First-principles data

DFT (r2SCAN) gives breithauptite (NiSb) [P63/mmc] (remark: not checked against measurements) a Ni s-state weight in the summed PDOS at E_F of 2 %, a Ni p contribution to the projected density of states at the Fermi level of 3 %, a PDOS_Ni-d(E_F)/ΣPDOS(E_F) of 49 %, a Sb s-state weight in the summed PDOS at E_F of 8 % and a Sb p contribution to the projected density of states at the Fermi level of 37 %.